DFT results

amorphous SiO2 with 4.1 OH per nm², reaction OH* + nPrCOOH → C4H7O2* + H2O (nPrCOOH = butanoic acid), 1.45 nm² cell, gas at 10 Pa by transition-state theory on optB88-vdW//r2SCAN+rVV10 (remark: not checked against measurements; one patch of a glass that a learned potential made; the slab has a lower form) → Arrhenius activation energy of desorption of the gaseous product (250 °C) 0.57 eV, log10 of the rate constant of desorption of the gaseous product in s⁻¹ (250 °C) 10.1